Task: estimate the r2SCAN meta-GGA result for the cadmium titanium tin oxide Cd2TiSnO6 (space group R3, #146) (+2% biaxial strain in the (0001) plane) (remark: doubtful).
Answer: hole effective mass (harmonic mean over directions) 1.585 m0 and energy difference ΔE with respect to the unstrained lattice 9.802 meV/atom

Task: estimate the WC result for TlSe-type TlInS2 (space group I4/mcm, #140).
Answer: hole effective mass (harmonic mean over directions) 0.481 m0

Q: What does DFT-LDA give for NaBaZrBiO6 (space group F-43m, #216) (remark: doubtful)?
A: The hole effective mass (harmonic mean over directions) is 1.383 m0.

Q: What does DFT (PBEsol) give for HfZrO4 (space group Pmmn) (remark: doubtful)?
A: The hole effective mass (harmonic mean over directions) is 1.679 m0.

Q: What does r2SCAN meta-GGA give for the gallium aluminum nitride Ga2AlN3 (space group P3m1, #156) (+3% biaxial strain in the (0001) plane, other dimensions held)?
A: The hole effective mass (harmonic mean over directions) is 0.481 m0.

Task: estimate the r2SCAN meta-GGA result for cubic K2SnBr6 (space group Fm-3m) (+1.6% biaxial strain in the (001) plane) (remark: doubtful).
Answer: hole effective mass (harmonic mean over directions) 1.137 m0

Task: estimate the r2SCAN meta-GGA result for Al6PAs5 (space group Cm, #8).
Answer: hole effective mass (harmonic mean over directions) 0.282 m0

Task: estimate the r2SCAN meta-GGA result for a sheet of Pb2SSe (remark: doubtful).
Answer: hole effective mass (harmonic mean over directions) 0.305 m0

Q: What does r2SCAN meta-GGA give for GeSi5C6 (space group P3m1, #156) (on the lattice of SnSi5C6)?
A: The hole effective mass (harmonic mean over directions) is 0.561 m0.

Task: estimate the DFT (PBEsol) result for the sodium silicide NaSi (space group C2/c, #15) (+0.8% biaxial strain in the (001) plane).
Answer: hole effective mass (harmonic mean over directions) 0.649 m0, energy difference ΔE with respect to the unstrained lattice -0.038 meV/atom and mean biaxial stress (tension positive) 0.179 GPa

Task: estimate the r2SCAN meta-GGA result for the yttrium scandium aluminum nitride YSc2AlN4 (space group Cm, #8) (+0.75% biaxial strain in the (100) plane).
Answer: hole effective mass (harmonic mean over directions) 0.482 m0, energy difference ΔE with respect to the unstrained lattice 1.593 meV/atom and mean biaxial stress (tension positive) 3.184 GPa

Q: What does PBE+D3(BJ) give for the indium gallium aluminum telluride InGa2AlTe4 (space group P3m1, #156) (remark: doubtful: the gap is so narrow that the bands may be inverted)?
A: The hole effective mass (harmonic mean over directions) is 0.191 m0.

Q: What does DFT (PBEsol) give for the cadmium mercury telluride Cd5HgTe6 (space group P3m1, #156) (remark: doubtful: the gap is so narrow that the bands may be inverted)?
A: The hole effective mass (harmonic mean over directions) is 0.093 m0.

Task: estimate the LAK result for SnGeSi2O8 (space group Cmm2, #35) (-1% biaxial strain in the (001) plane).
Answer: hole effective mass (harmonic mean over directions) 1.423 m0, energy difference ΔE with respect to the unstrained lattice 2.609 meV/atom and mean biaxial stress (tension positive) -4.519 GPa

Q: What does DFT (PBE) give for the tin silicide SnSi3 (space group P-4m2, #115) (remark: doubtful: the gap is so narrow that the bands may be inverted)?
A: The hole effective mass (harmonic mean over directions) is 0.152 m0.

Q: What does DFT (PBEsol) give for the lithium tantalum niobium oxide Li2TaNbO6 (space group R3, #146) (+2% biaxial strain in the (0001) plane, other dimensions held)?
A: The hole effective mass (harmonic mean over directions) is 1.973 m0.